Q: What does HSE06 ΔSCF give for an O atom (bonded to 1 H at 0.97 Å, 1 Zn at 1.98 Å and 1 Hf at 2.24 Å; bonded to the added H; 1.2 Å into the amorphous InGaZn4O7 from the interface) at an O vacancy with added NH (charge +4; 0.4 Å into the amorphous InGaZn4O7 from the interface) in a stack of a-HfO2-coated a-InGaZn4O7 (remark: atoms' shifts narrowly missed their lab check; one small model of the interface; includes a wider rearrangement of the stack; atoms move off their sites; the passivant doesn't stay bonded at the defect)?
A: The core-level O 1s binding-energy shift (relative to the same atom without the defect) is 2.39 eV.

Task: estimate the r²SCAN ΔSCF on r²SCAN+rVV10 geometries result for an O atom (in C7H6O; bonded to C, and to Si of the surface) of reacted benzaldehyde (inserted into a surface Si-Si bond) on Si(100)-(2×1), with one OH and one H on each dimer, and every OH on the same side of the row (coverage 0.85 per nm²) (remark: not checked against measurements; other products may be lower).
Answer: core-level O 1s binding-energy shift (relative to O bonded to C in gaseous benzaldehyde) -1.24 eV, initial-state part of the O 1s shift (relative to O bonded to C in gaseous benzaldehyde) 0.49 eV and final-state (screening) part of the O 1s shift (relative to O bonded to C in gaseous benzaldehyde) -1.73 eV

Q: What does HSE06 ΔSCF on r²SCAN+rVV10 geometries give for an O atom (in C9H17N2O3Zr; bonded to 2 O) of the adsorbed product of the step O-Zr(C5H5)(NMe2)2* + O3 → O-Zr(C5H5)(NMe2)(NMeCH2-OOOH)* (earlier: ZrCp(NMe2)3 binds at O-H and loses NMe2 as HNMe2) on silanol-terminated SiO2 (α-cristobalite, (101) face) with 4.9 single ≡Si–OH sites per nm² (coverage 0.61 per nm²) (remark: not checked against measurements; the product may have lower forms; less sure, as electrons probably drifted into a level that the hole pulls down)?
A: The core-level O 1s binding-energy shift (relative to O bonded to 2 O in gaseous O3) is -6.91 eV.

Q: What does r²SCAN ΔSCF give for an O atom (bonded to 1 Al at 1.81 Å and 3 Mo at 2.09 to 2.15 Å; 1.3 Å outside the electrode's outer plane) in a stack of Mo(110)/amorphous Al2O3/Mo(110) stack (remark: atoms' shifts narrowly missed their lab check; one small model of the interface; the stack has a lower, rebuilt form; the shift's zero is unsure by a few tenths of an eV)?
A: The core-level O 1s binding-energy shift (relative to the mean line 3 to 5.5 Å from the metal in the amorphous Al2O3) is -0.40 eV.

Q: What does HSE06 ΔSCF give for an O atom (bonded to 3 Hf at 2.06 to 2.21 Å; 1.4 Å into the amorphous HfO2 from the interface) in a stack of a-HfO2-coated a-In2O3 (remark: atoms' shifts narrowly missed their lab check; one small model of the interface; includes this model's interface dipole)?
A: The core-level O 1s binding-energy shift (relative to the mean line inside the amorphous In2O3) is 0.20 eV.

Q: What does r²SCAN ΔSCF on r²SCAN+rVV10 geometries give for an O atom (bonded to C and Hf; accepting an H bond from O; one of 4 alike) of intact adsorbed Hf(OMe)4 on (0001) surface of 4H-SiC with every top-layer Si atom terminated by a single OH (coverage 1.02 per nm²) (remark: not checked against measurements; an idealized termination)?
A: The core-level O 1s binding-energy shift (relative to O bonded to C and Hf in gaseous Hf(OMe)4) is -1.29 eV, the initial-state part of the O 1s shift (relative to O bonded to C and Hf in gaseous Hf(OMe)4) is -0.11 eV and the final-state (screening) part of the O 1s shift (relative to O bonded to C and Hf in gaseous Hf(OMe)4) is -1.18 eV.

Task: estimate the r²SCAN ΔSCF on HSE06 geometries result for an O atom (bonded to 2 Si at 1.62 to 1.64 Å with an angle of 130°; 2.6 Å from the defect's centre; 0.2 Å into the Si from the interface) at interstitial H (charge 0; spin moment 1 μB; 1.9 Å into the Si from the interface) in a stack of (001)Si/SiO2 structure (model no. 2) (remark: atoms' shifts narrowly missed their lab check; one small model of the interface; the mean of any spin-split line).
Answer: core-level O 1s binding-energy shift (relative to the same atom without the defect) -0.12 eV

Task: estimate the r²SCAN ΔSCF result for Al on Hf's site next to interstitial H in monoclinic HfO2 (space group P21/c) (charge 0, atom: O with 1 H at 0.98 Å, 1 Al at 2.18 Å and 2 Hf at 2.26 to 2.28 Å, 1.0 Å from the defect) (remark: such values missed their lab check).
Answer: core-level O 1s binding-energy shift (relative to the same site in the perfect crystal) 1.94 eV, core-level O 1s binding-energy shift (relative to the mean over O's sites in the perfect crystal) 1.69 eV, initial-state part of the O 1s shift (relative to the same site in the perfect crystal) 1.25 eV and final-state (screening) part of the O 1s shift (relative to the same site in the perfect crystal) 0.69 eV

Q: What does HSE06 ΔSCF on r²SCAN geometries give for an O atom (neighbours Ga at 1.99 Å (which has 5 O), In at 2.06 Å (4 O), In at 2.07 Å (5 O); 3.16 Å from the defect) at an O vacancy (charge 0; the missing O was bonded to 2 In, 1 Ga and 1 Zn; nearest metals Zn at 1.8 Å, In at 1.9 Å, In at 2.7 Å, Ga at 3.3 Å and Ga at 3.5 Å) in amorphous InGaZnO4 (cooled at 270 K/ps) (remark: not checked against measurements; a learned potential made the glass; includes a lasting rearrangement of the glass)?
A: The core-level O 1s binding-energy shift (relative to its element's mean in the defect-free film) is -0.06 eV.

Q: What does r²SCAN ΔSCF give for an O atom (neighbours Ga at 1.83 Å (which has 4 O), Ga at 1.93 Å (4 O), In at 2.20 Å (5 O); 3.68 Å from the defect) at interstitial H (charge -1; as H on metal; nearest metals Ga at 1.8 Å, In at 1.8 Å, Zn at 2.5 Å, In at 2.8 Å and Ga at 2.8 Å) in amorphous oxide with a metal composition of In:Ga:Zn = 4:2:3 (remark: not checked against measurements; a learned potential made the glass; usually not the lowest form at this charge; without the cell's charged background, about 0.2 eV higher per unit of positive charge)?
A: The core-level O 1s binding-energy shift (relative to its element's mean in the defect-free film) is 0.31 eV.

Q: What does HSE06 ΔSCF give for an O atom (bonded to 4 Hf at 2.05 to 2.27 Å; 2.6 Å from the defect's centre; 4.4 Å into the amorphous HfO2 from the interface) at an O vacancy (charge 0; 4.2 Å into the amorphous HfO2 from the interface) in a stack of HfO2 on Si(001) (remark: atoms' shifts narrowly missed their lab check; one small model of the interface)?
A: The core-level O 1s binding-energy shift (relative to the same atom without the defect) is -0.01 eV.

Q: What does r²SCAN ΔSCF on HSE06 geometries give for an O atom (bonded to 1 Ge at 1.85 Å and 2 Al at 1.89 to 1.90 Å; 1.3 Å into the amorphous Al2O3 from the interface) in a stack of Al2O3-on-germanium system with (001) substrate orientation (remark: atoms' shifts narrowly missed their lab check; one small model of the interface)?
A: The core-level O 1s binding-energy shift (relative to the mean line inside the amorphous Al2O3) is -0.34 eV.

Task: estimate the r²SCAN ΔSCF result for an O atom (neighbours Ga at 1.83 Å (which has 3 O), Zn at 1.89 Å (4 O), Zn at 2.08 Å (4 O); 2.8 Å from the defect) at an O vacancy holding two H (charge 0; as two H on metals; the missing O was bonded to 2 Ga and 1 Zn; nearest metals Ga at 1.7 Å, Zn at 2.0 Å, Ga at 2.0 Å, Ga at 3.1 Å and In at 3.4 Å) in amorphous In-Ga-Zn oxide (In:Ga:Zn = 1:3:2) (remark: not checked against measurements; a learned potential made the glass).
Answer: core-level O 1s binding-energy shift (relative to its element's mean in the defect-free film) -0.26 eV

Q: What does HSE06 ΔSCF on r²SCAN geometries give for an O atom (of a hydroxyl; neighbours In at 2.12 Å (which has 5 O), In at 2.28 Å (6 O), In at 2.30 Å (6 O); H at 0.987 Å; 0.99 Å from the defect) at interstitial H (charge +1; as a hydroxyl; nearest metals In at 2.4 Å, Ga at 2.7 Å, In at 2.7 Å, In at 2.8 Å and In at 2.9 Å) in non-crystalline In-Ga oxide of metal composition In:Ga = 3:1 (remark: a learned potential made the glass; without the cell's charged background, about 0.2 eV higher per unit of positive charge)?
A: The core-level O 1s binding-energy shift (relative to its element's mean in the defect-free film) is 1.64 eV.

Task: estimate the r²SCAN ΔSCF on r²SCAN+rVV10 geometries result for an O atom (bonded to 2 H, and to Si of the surface) of intact adsorbed H2O on clean NiSi(010) (Pnma setting, b the shortest axis) (coverage 0.89 per nm²) (remark: not checked against measurements; the thin slab distorts; the surface is metastable, as it has a lower form).
Answer: core-level O 1s binding-energy shift (relative to O bonded to 2 H in gaseous H2O, after adding the adsorbate-free surface's work function) -0.91 eV, initial-state part of the O 1s shift (relative to O bonded to 2 H in gaseous H2O, after adding the adsorbate-free surface's work function) 3.42 eV and final-state (screening) part of the O 1s shift (relative to O bonded to 2 H in gaseous H2O, after adding the adsorbate-free surface's work function) -4.33 eV

Q: What does LAK ΔSCF on r²SCAN geometries give for a hydroxyl's O at interstitial H (charge -1; with two electrons trapped on metals) in non-crystalline Ga-Zn oxide of metal composition Ga:Zn = 2:1 (remark: a learned potential made the glass; without the cell's charged background, about 0.2 eV higher per unit of positive charge; most sites include a lasting rearrangement of the glass; most sites are probably less stable than at charge +1)?
A: The core-level O 1s binding-energy shift (relative to its element's mean in the defect-free film, mean over 6 sites) is 1.15 eV, the core-level O 1s binding-energy shift (relative to its element's mean in the defect-free film, lowest of 6 sites) is 0.61 eV and the core-level O 1s binding-energy shift (relative to its element's mean in the defect-free film, highest of 6 sites) is 1.65 eV.

Q: What does PBEsol ΔSCF on r²SCAN+rVV10 geometries give for a surface O atom (bonded to 4 La; 1.0 Å below the adsorbate-free surface's top heavy atom) beside the adsorbed product of the step Hf(NMe2)4 → Hf(NMe2)3* + NMe2* on pristine hexagonal La2O3(0001) (coverage 0.83 per nm²) (remark: its lab check passed, but had no case like this; the substrate's O line converged slowly; the product may have lower forms; a little less sure, as it converged slowly)?
A: The core-level O 1s binding-energy shift (relative to the substrate's own line) is -0.18 eV.

Task: estimate the PBEsol ΔSCF on HSE06 geometries result for an O atom (bonded to 4 Al at 1.88 to 2.15 Å; 1.8 Å into the amorphous Al2O3 from the interface) in a stack of As-terminated In0.5Ga0.5As(001) capped with Al2O3 (remark: atoms' shifts narrowly missed their lab check; one small model of the interface; the alloy is an ordered stand-in).
Answer: core-level O 1s binding-energy shift (relative to the mean line inside the amorphous Al2O3) -0.42 eV, initial-state part of the O 1s shift (relative to the mean line inside the amorphous Al2O3) 0.20 eV and final-state (screening) part of the O 1s shift (relative to the mean line inside the amorphous Al2O3) -0.62 eV

Task: estimate the r²SCAN ΔSCF result for the O self-interstitial in cassiterite (SnO2) (charge 0, atom: O with 1 O at 1.50 Å and 2 Sn at 2.04 to 2.20 Å, part of the defect) (remark: such values missed their lab check).
Answer: core-level O 1s binding-energy shift (relative to the perfect crystal) 1.51 eV, initial-state part of the O 1s shift (relative to the perfect crystal) 1.37 eV and final-state (screening) part of the O 1s shift (relative to the perfect crystal) 0.14 eV

Q: What does HSE06 ΔSCF on r²SCAN geometries give for an O atom (neighbours In at 2.12 Å (which has 4 O), In at 2.14 Å (5 O), In at 2.29 Å (6 O), In at 2.36 Å (6 O); 2.42 Å from the defect) at an O vacancy holding two H (charge 0; as two H on metals; the missing O was bonded to 3 In; nearest metals In at 2.0 Å, In at 2.1 Å, In at 2.3 Å, In at 2.8 Å and In at 3.3 Å) in non-crystalline In-Zn oxide of metal composition In:Zn = 5:1 (remark: not checked against measurements; a learned potential made the glass)?
A: The core-level O 1s binding-energy shift (relative to its element's mean in the defect-free film) is 0.28 eV.

Q: What does PBEsol ΔSCF on r²SCAN geometries give for an O atom (bonded to 1 Si at 1.60 Å and 1 Ti at 1.88 Å with an angle of 142°; 1.9 Å into the amorphous SiO2 from the electrode's outer plane) in a stack of TiN(001)/a-SiO2/TiN(001) stack with 1.7 extra O atoms per nm² (remark: atoms' shifts narrowly missed their lab check; one small model of the interface; the shift's zero is unsure by a few tenths of an eV)?
A: The core-level O 1s binding-energy shift (relative to the mean line 3 to 5.5 Å from the metal in the amorphous SiO2) is -2.10 eV, the initial-state part of the O 1s shift (relative to the mean line 3 to 5.5 Å from the metal in the amorphous SiO2) is -0.83 eV and the final-state (screening) part of the O 1s shift (relative to the mean line 3 to 5.5 Å from the metal in the amorphous SiO2) is -1.27 eV.

Q: What does PBEsol ΔSCF on r²SCAN geometries give for an O atom (bonded to 3 Hf at 2.07 to 2.19 Å; 4.3 Å into the amorphous HfO2 from the electrode's outer plane) in a stack of amorphous HfO2 and amorphous SiO2 between TiN(001) electrodes with 1.7 more O per nm² (remark: atoms' shifts narrowly missed their lab check; one small model of the interface; the shift's zero is unsure by a few tenths of an eV)?
A: The core-level O 1s binding-energy shift (relative to the mean line 3 to 5.5 Å from the metal in the amorphous HfO2) is 0.06 eV, the initial-state part of the O 1s shift (relative to the mean line 3 to 5.5 Å from the metal in the amorphous HfO2) is 0.06 eV and the final-state (screening) part of the O 1s shift (relative to the mean line 3 to 5.5 Å from the metal in the amorphous HfO2) is 0.00 eV.

Task: estimate the r²SCAN ΔSCF on r²SCAN+rVV10 geometries result for an O atom (in CHO; bonded to C, and to Si of the surface) of reacted HCOOH (split into OH (on Si) and CHO (on Co and Si)) on Si-terminated bare CoSi2(111) surface (outermost trilayer Si-Co-Si) (coverage 0.91 per nm²) (remark: not checked against measurements; other products may be lower).
Answer: core-level O 1s binding-energy shift (relative to O bonded to C in gaseous HCOOH, after adding the adsorbate-free surface's work function) -1.87 eV, initial-state part of the O 1s shift (relative to O bonded to C in gaseous HCOOH, after adding the adsorbate-free surface's work function) 2.19 eV and final-state (screening) part of the O 1s shift (relative to O bonded to C in gaseous HCOOH, after adding the adsorbate-free surface's work function) -4.06 eV

Q: What does r²SCAN ΔSCF give for an O atom (neighbours Ga at 1.90 Å (which has 4 O), Ga at 1.95 Å (5 O), Ga at 2.01 Å (5 O), Zn at 2.03 Å (5 O)) in non-crystalline Ga-Zn oxide of metal composition Ga:Zn = 5:1 (defect-free, quenched sample 1) (remark: not checked against measurements; a learned potential made the glass)?
A: The core-level O 1s binding-energy shift (relative to its element's mean in the defect-free film) is 0.36 eV.

Task: estimate the LAK ΔSCF on r²SCAN geometries result for an O atom (of a hydroxyl; neighbours Zn at 2.01 Å (which has 4 O), In at 2.22 Å (6 O), In at 2.37 Å (7 O); H at 0.967 Å; 0.97 Å from the defect) at interstitial H (charge +1; as a hydroxyl; nearest metals Zn at 2.3 Å, In at 2.6 Å, In at 2.7 Å, In at 2.9 Å and In at 2.9 Å) in amorphous oxide with a metal composition of In:Ga:Zn = 2:1:1 (remark: a learned potential made the glass; without the cell's charged background, about 0.2 eV higher per unit of positive charge).
Answer: core-level O 1s binding-energy shift (relative to its element's mean in the defect-free film) 1.93 eV

Q: What does r²SCAN ΔSCF give for an O atom (neighbours Ga at 1.85 Å (which has 4 O), Zn at 1.95 Å (4 O), In at 2.09 Å (4 O); 3.35 Å from the defect) at an O vacancy (charge 0; the missing O was bonded to 1 In, 2 Ga and 1 Zn; nearest metals Ga at 1.6 Å, In at 1.6 Å, Zn at 1.9 Å, Ga at 3.2 Å and Ga at 3.2 Å) in amorphous oxide with a metal composition of In:Ga:Zn = 1:2:1 (remark: not checked against measurements; a learned potential made the glass; includes a lasting rearrangement of the glass)?
A: The core-level O 1s binding-energy shift (relative to its element's mean in the defect-free film) is -0.58 eV.

Task: estimate the PBEsol ΔSCF on HSE06 geometries result for an O atom (bonded to 3 Hf at 2.14 to 2.24 Å and 1 In at 2.29 Å; 0.5 Å into the amorphous HfO2 from the interface) in a stack of a-HfO2-coated a-In3GaZn2O8 (remark: atoms' shifts narrowly missed their lab check; one small model of the interface; includes this model's interface dipole).
Answer: core-level O 1s binding-energy shift (relative to the mean line inside the amorphous In3GaZn2O8) 0.35 eV, initial-state part of the O 1s shift (relative to the mean line inside the amorphous In3GaZn2O8) 0.25 eV and final-state (screening) part of the O 1s shift (relative to the mean line inside the amorphous In3GaZn2O8) 0.10 eV

Task: estimate the HSE06 ΔSCF result for an O atom (bonded to 2 Al at 1.82 to 1.84 Å and 1 Zr at 2.12 Å; 0.6 Å into the amorphous ZrO2 from the interface) in a stack of a-ZrO2-coated a-Al2O3 (remark: atoms' shifts narrowly missed their lab check; one small model of the interface).
Answer: core-level O 1s binding-energy shift (relative to the mean line inside the amorphous ZrO2) 0.29 eV

Task: estimate the r²SCAN ΔSCF on r²SCAN+rVV10 geometries result for an O atom (bonded to C, and to Mo of the surface) of intact adsorbed RuCpEt(CO)2 on (110) surface of molybdenum with a 2×1 superstructure of oxygen in threefold hollows at half-monolayer coverage (coverage 0.89 per nm²) (remark: not checked against measurements).
Answer: core-level O 1s binding-energy shift (relative to O bonded to C in gaseous RuCpEt(CO)2, after adding the adsorbate-free surface's work function) -2.24 eV, initial-state part of the O 1s shift (relative to O bonded to C in gaseous RuCpEt(CO)2, after adding the adsorbate-free surface's work function) 0.66 eV and final-state (screening) part of the O 1s shift (relative to O bonded to C in gaseous RuCpEt(CO)2, after adding the adsorbate-free surface's work function) -2.90 eV

Task: estimate the HSE06 ΔSCF on r²SCAN geometries result for a vacancy of O in HfZrO4 (space group Pc) (polar orthorhombic phase, Hf and Zr in alternate (001) planes, charge +2, on the O site with 2 Hf at 2.04 to 2.14 Å and 1 Zr at 2.17 Å, atom: O with 2 Hf at 2.09 to 2.10 Å and 1 Zr at 2.25 Å, 2.4 Å from the defect) (remark: such values missed their lab check).
Answer: core-level O 1s binding-energy shift (relative to the same site in the perfect crystal) 0.59 eV and core-level O 1s binding-energy shift (relative to the mean over O's sites in the perfect crystal) 0.35 eV

Q: What does HSE06 ΔSCF on HSE06+D3(BJ) geometries give for an O atom (bonded to 2 Hf at 1.94 to 1.99 Å with an angle of 110°; 0.0 Å from the defect's centre; 1.2 Å into the amorphous HfO2 from the interface) at an O dangling bond (backed by two Hf) (charge -1; 1.2 Å into the amorphous HfO2 from the interface) in a stack of non-crystalline HfO2 on top of a single WS2 monolayer (remark: atoms' shifts narrowly missed their lab check; one small model of the interface)?
A: The core-level O 1s binding-energy shift (relative to the mean line inside the amorphous HfO2 without the defect) is -0.97 eV.

Task: estimate the HSE06 ΔSCF on r²SCAN geometries result for an O atom (neighbours Ga at 1.91 Å (which has 4 O), In at 2.11 Å (5 O), In at 2.17 Å (6 O), Ga at 2.19 Å (5 O)) in amorphous In-Ga oxide (In:Ga = 2:1) (defect-free, quenched sample 1) (remark: not checked against measurements; a learned potential made the glass).
Answer: core-level O 1s binding-energy shift (relative to its element's mean in the defect-free film) 0.21 eV